Simulation summary

formula, case, functional, remark, result
amorphous indium-gallium oxide (1:2 In:Ga), "O atom (bonded to 1 In and 2 Ga; 2.90 Å from the defect) at interstitial H (charge +1; as a hydroxyl; nearest metals Ga at 2.3 Å, In at 2.6 Å, In at 2.6 Å, Ga at 2.7 Å and Ga at 2.7 Å)", DFT (r2SCAN), "not checked against measurements; a learned potential made the glass; without the cell's charged background, about 0.2 eV higher per unit of positive charge; with the core hole its sign may differ", "ΔEB(O 1s, initial state) with respect to the pristine-film O average 0.10 eV; O 1s binding energy shift without final-state effects, relative to the same atom in the absence of the defect 0.06 eV"
"hydroxylated monoclinic ZrO2(-111), with 4.5 bridging OH per nm²", "C atom (bonded to H and 2 C; one of 3 alike) of intact adsorbed HfCp(NMe2)3, coverage 0.75 per nm²", HSE06 ΔSCF on r²SCAN+rVV10 geometries, "its lab check passed, but had no case like this; partly dissociated, with a bond stretched by over 18%; at best metastable, as a reacted form is lower; a bond of the surface opens", "C 1s BE (vs. E_vac of the adsorbate-free surface, one-point calibration to experiment) 288.27 eV"
interstitial hydrogen in amorphous indium silicon oxide (In:Si = 14:1), "6-site average, 3 In around the site", hybrid DFT (HSE06), a learned potential made the glass; probably too shallow; leaves out levels buried in the valence band, "filled Kohn-Sham level of H relative to the conduction band minimum, charge -1 -1.39 eV"
bixbyite Dy2O3, "Na-on-Dy substitution (Na_Dy), Wyckoff 8a site with 6 O neighbours, mean distance 2.28 Å, under the most favourable growth conditions, Δμ_Na = -1.98 eV and Δμ_Dy = -7.83 eV relative to the elemental phases", r²SCAN with HSE06 band edges + a polaron self-interaction correction, the guest's 4f shell is frozen; not checked against measurements, "formation energy (charge -1, Fermi level at VBM) 4.53 eV"
chlorine transfer to the surface (SiH3Cl* → SiH3* + Cl*) on Si-terminated C54-TiSi2(111) with an initial I adatom density of 5.9 nm⁻², A = 1.36 nm², harmonic transition-state theory on r²SCAN+rVV10//rev-vdW-DF2, "the same calculation in rev-vdW-DF2 missed its lab check on clean surfaces' barriers; the surface itself rearranges; the layer has a lower arrangement that the search missed; the path may rise further; only an estimate, as no saddle converged", "log10(k_rev/s⁻¹) at 300 °C, per site at unit coverages 6.0"
amorphous indium-zinc oxide (1:5 In:Zn), "O atom (of a hydroxyl; neighbours Zn at 1.97 Å (which has 4 O), Zn at 2.09 Å (4 O), Zn at 2.22 Å (5 O); H at 0.993 Å; 0.99 Å from the defect) at interstitial H (charge +1; as a hydroxyl; nearest metals Zn at 2.3 Å, Zn at 2.4 Å, Zn at 2.5 Å, Zn at 2.5 Å and Zn at 2.8 Å)", LAK with a full core hole on r²SCAN geometries, such values missed their lab check; a learned potential made the glass, "O K-edge XAS onset shift vs. the same atom in the defect-free structure 1.48 eV; O K-edge XANES centroid shift (same atom, with defect minus without) 0.89 eV"
"Ge(100)-(2×1) with every dimer capped by one OH and one H, the OH groups aligned on one side of the row", "Ta atom (in C8H24N4Ta; bonded to 4 N, and to O of the surface) of the adsorbed product of the step O-H* + Ta(NMe2)5 → O-Ta(NMe2)4* + HNMe2, coverage 0.78 × 10¹⁴ cm⁻²", HSE06 ΔSCF on r²SCAN+rVV10 geometries, not checked against measurements; the product may have lower forms; less sure for a transition metal in a compound, Ta 4f7/2 core-level binding-energy shift relative to Ta with 5 N neighbours in gaseous PDMAT -0.19 eV
amorphous indium-zinc oxide (1:2 In:Zn), "O atom (bonded to 3 In and 2 Zn at 2.06 to 2.44 Å), pristine structure from quench run 7", HSE06 on r²SCAN geometries, such values missed their lab check; a learned potential made the glass, nuclear quadrupole coupling constant C_Q of ¹⁷O 1.36 MHz